DFT-PBE predicts that CsCl-type PdTi has an electronic DOS in a window of about ±0.2 eV centered on the Fermi energy of 1.611 states/eV per atom and a Fermi velocity averaged over the Fermi surface of 3.429 10⁵ m/s.

WC predicts that hexagonal Ni₅Lu in P6/mmm (-2.4% (112̄0) biaxial strain) has an electronic DOS in a window of about ±0.2 eV centered on the Fermi energy of 1.040 states/eV per atom, a spin polarization near the Fermi level of -15.37 % and a maximum spin magnetic moment on a single atom of 0.309 Bohr magnetons.

DFT-r2SCAN predicts that W6RhPt in P4/mmm (+2% biaxial strain in the (001) plane) has an electronic DOS in a window of about ±0.2 eV centered on the Fermi energy of 0.871 states/eV per atom, an E(ε) − E(0) of 9.064 meV/atom and an average of the two in-plane principal stresses (tension taken as positive) of 4.041 GPa.

DFT-PBE gives monoclinic WTa₂CN₂ in Pm (+1.2% (010) biaxial strain) an electronic DOS in a window of about ±0.2 eV centered on the Fermi energy of 0.143 states/eV per atom, an E(ε) − E(0) of 6.336 meV/atom and an average of the two in-plane principal stresses (tension taken as positive) of 7.829 GPa.

DFT-PBEsol predicts that cubic PbGaTa₆ in Pm3̄ has an electronic DOS in a window of about ±0.2 eV centered on the Fermi energy of 1.336 states/eV per atom.

DFT-PBEsol predicts that orthorhombic TaSi₄C₅ in Imm2 has an electronic DOS in a window of about ±0.2 eV centered on the Fermi energy of 0.190 states/eV per atom.

DFT (LDA) gives trigonal MoTiN₂ in P3m1 an electronic DOS in a window of about ±0.2 eV centered on the Fermi energy of 0.441 states/eV per atom and a Fermi velocity averaged over the Fermi surface of 2.487 10⁵ m/s.

DFT-PBE predicts that hexagonal ReB2 in P63/mmc has an electronic DOS in a window of about ±0.2 eV centered on the Fermi energy of 0.214 states/eV per atom.

DFT-r2SCAN predicts that tetragonal FeMnTi₂ in P4/mmm (remark: doubtful) has an electronic DOS in a window of about ±0.2 eV centered on the Fermi energy of 0.564 states/eV per atom, a Fermi velocity averaged over the Fermi surface of 3.870 10⁵ m/s, a spin polarization near the Fermi level of -59.77 % and a maximum spin magnetic moment on a single atom of 1.481 Bohr magnetons.

DFT-PBE predicts that InBP2 in R3m has an electronic DOS in a window of about ±0.2 eV centered on the Fermi energy of 0.064 states/eV per atom.

DFT (LDA) gives fluorite-type CoSi₂ in Fm3̄m (-2% (001) biaxial strain) an electronic DOS in a window of about ±0.2 eV centered on the Fermi energy of 0.328 states/eV per atom, a Fermi velocity averaged over the Fermi surface of 7.660 10⁵ m/s, an E(ε) − E(0) of 7.892 meV/atom and an average of the two in-plane principal stresses (tension taken as positive) of -5.031 GPa.

LAK predicts that B1 SiC has an electronic DOS in a window of about ±0.2 eV centered on the Fermi energy of 0.104 states/eV per atom.

DFT-PBE gives hexagonal Nb₂TaCN₂ in P6̄m2 (+4.5% (0001) biaxial strain) an electronic DOS in a window of about ±0.2 eV centered on the Fermi energy of 0.452 states/eV per atom.

In experiments on FeCo (Pm-3m), the ordered moment is 2.8 μB (for Fe, ordered alloy, approximate, neutron diffraction and magnetization). r²SCAN+rVV10 gives orthorhombic FeCo in Cmmm an electronic DOS in a window of about ±0.2 eV centered on the Fermi energy of 0.716 states/eV per atom, a spin polarization near the Fermi level of -63.91 % and a maximum spin magnetic moment on a single atom of 2.754 Bohr magnetons.

BLYP predicts that tetragonal NiLiCaP₂ in I4̄m2 has an electronic DOS in a window of about ±0.2 eV centered on the Fermi energy of 0.306 states/eV per atom.

DFT-PBEsol gives TaNbRu2Co2 in Imm2 an electronic DOS in a window of about ±0.2 eV centered on the Fermi energy of 1.346 states/eV per atom.

DFT-PBE gives purple plague (Al₂Au) an electronic DOS in a window of about ±0.2 eV centered on the Fermi energy of 0.306 states/eV per atom, a Fermi velocity averaged over the Fermi surface of 10.88 10⁵ m/s, a GH of 38.32 GPa, an aggregate Young's modulus Y (VRH) of 102.5 GPa, an elastic constant C11 of 140.0 GPa and an elastic constant C12 of 87.72 GPa.

DFT-r2SCAN predicts that monoclinic ordered Hf₀.₇₅Zr₀.₂₅N in C2/m (uniaxially strained by +3% along [010], zero transverse strain) has an electronic DOS in a window of about ±0.2 eV centered on the Fermi energy of 0.316 states/eV per atom, an E(ε) − E(0) of 14.66 meV/atom and a uniaxial stress (tension positive) of 13.34 GPa.

WC gives an ultrathin sheet of ReSeTe an electronic DOS in a window of about ±0.2 eV centered on the Fermi energy of 0.879 states/eV per atom.

DFT-PBEsol predicts that orthorhombic MoWSiN in Pmm2 (uniaxially strained by +3% along [010], zero transverse strain) has an electronic DOS in a window of about ±0.2 eV centered on the Fermi energy of 0.402 states/eV per atom, a Fermi velocity averaged over the Fermi surface of 3.824 10⁵ m/s, an E(ε) − E(0) of 12.00 meV/atom and a uniaxial stress (tension positive) of 10.37 GPa.

DFT (LDA) predicts that an ultrathin sheet of TiHf₂Se₆ (uniaxially strained in-plane by +1%, normal to a shortest lattice vector) (remark: doubtful) has an electronic DOS in a window of about ±0.2 eV centered on the Fermi energy of 0.126 states/eV per atom.

DFT-PBE predicts that tetragonal Mn₂AuAgAs₂ in P4̄m2 (keeping the AgCuMn₂As₂ lattice) has an electronic DOS in a window of about ±0.2 eV centered on the Fermi energy of 0.512 states/eV per atom, a spin polarization near the Fermi level of -27.15 % and a maximum spin magnetic moment on a single atom of 3.784 Bohr magnetons.

revPBE gives hexagonal CuKAs in P6₃/mmc (remark: doubtful) an electronic DOS in a window of about ±0.2 eV centered on the Fermi energy of 0.682 states/eV per atom.

WC gives tetragonal ordered GaP₀.₅Sb₀.₅ in P4/mmm an electronic DOS in a window of about ±0.2 eV centered on the Fermi energy of 0.533 states/eV per atom.

DFT-PBEsol gives tetragonal NiZr in P4/nmm (pressure: 7.5 GPa) an electronic DOS in a window of about ±0.2 eV centered on the Fermi energy of 0.950 states/eV per atom.

DFT-PBE predicts that cubic AlMn₃Pt₄ in Im3̄m (remark: not the ground state) has an electronic DOS in a window of about ±0.2 eV centered on the Fermi energy of 0.561 states/eV per atom, a spin polarization near the Fermi level of -34.36 % and a maximum spin magnetic moment on a single atom of 3.738 Bohr magnetons.

rVV10 predicts that hexagonal BaInPI₂ in P6̄m2 (pressure: 6 GPa) (remark: doubtful) has an electronic DOS in a window of about ±0.2 eV centered on the Fermi energy of 0.049 states/eV per atom.

DFT-PBE predicts that cubic NbN in Fm3̄m (remark: doubtful) has an electronic DOS in a window of about ±0.2 eV centered on the Fermi energy of 0.459 states/eV per atom.

PBE+D4 gives monoclinic GaInNAs in Pm an electronic DOS in a window of about ±0.2 eV centered on the Fermi energy of 0.104 states/eV per atom.

revPBE predicts that delta-WN in P6̄m2 (+0.8% (0001) biaxial strain) has an electronic DOS in a window of about ±0.2 eV centered on the Fermi energy of 0.507 states/eV per atom and a Fermi velocity averaged over the Fermi surface of 7.083 10⁵ m/s.

DFT-PBE gives α-Ti in P63/mmc (-1% biaxial strain in the (0001) plane) an electronic DOS in a window of about ±0.2 eV centered on the Fermi energy of 1.087 states/eV per atom, a Fermi velocity averaged over the Fermi surface of 2.708 10⁵ m/s, an E(ε) − E(0) of 2.716 meV/atom and an average of the two in-plane principal stresses (tension taken as positive) of -2.000 GPa.

DFT-r2SCAN predicts that orthorhombic Al₄CuRh in Cmmm has an electronic DOS in a window of about ±0.2 eV centered on the Fermi energy of 0.365 states/eV per atom.